Calculated properties

1. Sc on β-Ga2O3(010): r2SCAN with HSE06 band edges (remark: this method failed its lab check) n-type SBH 0.03 eV, p-type SBH 4.16 eV
2. Pd5In3 on InAlP2(001): r2SCAN with HSE06 band edges (remark: this method failed its lab check) n-type SBH 1.24 eV, p-type SBH 1.00 eV
3. TiSi2(010) (Cmcm)/orthorhombic Si2N2O(110): r2SCAN+rVV10 with HSE06 band edges (remark: this method failed a lab check: a barrier's change between two metals on one substrate) n-type SBH 3.32 eV, p-type SBH 3.33 eV
4. RuO2 contact on 4H-SiC(000-1): r2SCAN with HSE06 band edges (remark: this method failed its lab check) n-type SBH 2.30 eV, p-type SBH 0.83 eV
5. cubic TiW(100) [bcc (100)]/orthorhombic Ca2Sn(100): r2SCAN+rVV10 with HSE06 band edges (remark: this method failed a lab check: a barrier's change between two metals on one substrate) n-type SBH 0.02 eV, p-type SBH 0.36 eV
6. 1L GeS/TiN(110): r2SCAN+rVV10 with HSE06 band edges (remark: the sheet didn't stay whole; this method failed a lab check: a barrier's change between two contacts, against spectra) n-type SBH 1.409 eV, p-type SBH 0.99 eV
7. Ir(111) on PbF2(111) (fluorite structure): r2SCAN+rVV10 with HSE06 band edges n-type SBH 2.94 eV
8. Pnma Ir2Si(100) on P63/m Si3N4(10-10): r2SCAN+rVV10 with HSE06 band edges (remark: this method failed a lab check: a barrier's change between two metals on one substrate) n-type SBH 4.05 eV, p-type SBH 1.74 eV
9. Ga_Si substitutional defect at the Si(111)/C49-TiSi2(131) interface, 1.3 x 10^14 cm^-2: r²SCAN (remark: an idealized interface; this method failed its lab check) n-type SBH 0.67 eV, Schottky barrier height for holes 0.11 eV
10. a-Si0.7Tm0.3O1.85/GaN interface: r2SCAN with hybrid band edges (remark: a learned potential made the glass; this method failed a lab check: barrier for electrons; 4f levels left out) conduction-edge offset (Si0.7Tm0.3O1.85 relative to GaN) 3.386 eV
11. RhO2 contact on InAlP2(110): r2SCAN with HSE06 band edges (remark: this method failed its lab check) n-type SBH 1.68 eV, p-type SBH 0.55 eV
12. 1L HfSe2/Sn(100): r2SCAN+rVV10 with HSE06 band edges (remark: this method failed a lab check: a barrier's change between two contacts, against spectra) n-type SBH 0.231 eV, p-type SBH 0.905 eV